Calculated properties

r2SCAN+rVV10 with HSE06 band edges predicts that interstitial Co in Ge4Se3S [P-1] (an ordered alloy) (remark: a lower state may be missing; less sure for a partly filled d or f shell; a charge may not be stable) has an E(2+/+) - E$_{VBM}$ of 0.17 eV, an E$_{CBM}$ - E(2+/+) of 1.28 eV, an E(+/0) - E$_{VBM}$ of 0.74 eV, an E$_{CBM}$ - E(+/0) of 0.72 eV, an E(0/-) - E$_{VBM}$ of 0.81 eV and an E$_{CBM}$ - E(0/-) of 0.65 eV.
RPBE on r2SCAN geometries gives one impact of a neutral 25 eV N atom on clean monoclinic HfO$_2$($\bar{1}$11) surface (normal incidence, impact line 0.80 Å from an O atom 1.2 Å below the top and 1.59 Å from a Hf atom 1.2 Å below the top, slab at 0 K, at peak force on the projectile) (remark: not checked against measurements; one trajectory, not a mean) a P.E. w.r.t. the resting slab and a non-interacting projectile of 9.59 eV.
binary-encounter-Bethe (BEB) theory on Hartree-Fock orbitals with an ωB97M-V threshold gives gaseous YCl3(py) (name: trichloro(pyridine)yttrium) (remark: not checked against measurements) a total cross section for ionization by electron impact at 12 eV of 0.374 Å², a total cross section for ionization by electron impact at 15 eV of 3.58 Å², a total cross section for ionization by electron impact at 20 eV of 8.97 Å², a total cross section for ionization by electron impact at 30 eV of 16.5 Å², a total cross section for ionization by electron impact at 50 eV of 22.8 Å² and a total cross section for ionization by electron impact at 70 eV of 24.2 Å².
harmonic transition-state theory on r2SCAN+rVV10//rev-vdW-DF2 gives the reaction H2* → 2 H* on Al/Ir-terminated IrAl(110) precovered with 11.7 H per nm² (1.02 nm² cell) (remark: the same calculation in rev-vdW-DF2 missed its lab check on clean surfaces' barriers) a log10 k$_f$(200 °C) in s⁻¹ of 0.4, a log10 k$_f$(300 °C) in s⁻¹ of 1.9, a log10 k$_f$(400 °C) in s⁻¹ of 3.0, a base-10 logarithm of the per-site reverse rate constant in s⁻¹ at 300 °C and unit coverages of -6.3 and a log10 of the reactive sticking probability at 300 °C, assuming no blocking by the layer of -9.8.
r2SCAN meta-GGA gives Co diffusion along the Σ13 (31-40)[0001] symmetric tilt grain boundary in hcp Ru (remark: this method missed its lab check) a ΔE$_{seg}$ (reference: most stable solute site in bulk Ru, negative = segregation favored) of -0.63 eV.
r2SCAN meta-GGA predicts that interstitial H in amorphous In-Si oxide (In:Si = 14:1) (charge -1, with H bonded to In at 1.91 Å, In at 1.96 Å, and 2.57 Å from the nearest O) (remark: a learned potential made the glass; this method's wavenumbers just missed their lab check) has a highest hydrogen mode frequency, harmonic of 1446 1/cm and a net atomic charge of H from Bader analysis of -0.45 e.
r2SCAN-D4//ωB97X-D3(BJ) gives the gas-phase abstraction Pt(CH3)2(cod) + Br → Pt(CH2)(CH3)(cod) + HBr (cod: 1,5-cyclooctadiene) (remark: the same calculation in ωB97M-V missed its lab check on transition metals' reaction enthalpies) a ΔH$_r$(T = 298 K) of 18.7 kJ/mol.
ωB97M-V/SMD//B3LYP-D4 with no outer waters gives the aqueous conversion of [TaO(C3H2O4)(OH)3]²⁻ (distorted octahedral, singlet, ligand bound by 2 carboxyl O) to [TaO(C3H2O4)(OH)3(H2O)]²⁻ (octahedral, singlet, ligand bound by 1 carboxyl O) (balanced by liquid water; ligand, in any protonation state: malonate) (remark: not checked against measurements) a standard ΔG at 25 °C of 29.6 kJ/mol.